beta-gallium oxide (C2/m), chlorine–magnesium defect pair (Cl_O–Mg_Ga), charge +1, spin 1/2, on the O site with 3 Ga at a mean 1.91 Å and the Ga site with 6 O at a mean 2.00 Å, about C1 symmetry, nucleus: Ga with 4 O at 1.81 to 1.92 Å, 1.92 Å from the atom with the most spin
functional: hybrid DFT (HSE06)
quadrupole coupling eQVzz/h of ⁶⁹Ga: 30.4 MHz
field-gradient asymmetry η: 0.33
net spin on the atom (in its Voronoi cell): -0.005 electrons
net s spin on the atom (in its PAW sphere): -0.005 electrons
net p spin on the atom (in its PAW sphere): -0.010 electrons
net d spin on the atom (in its PAW sphere): 0.006 electrons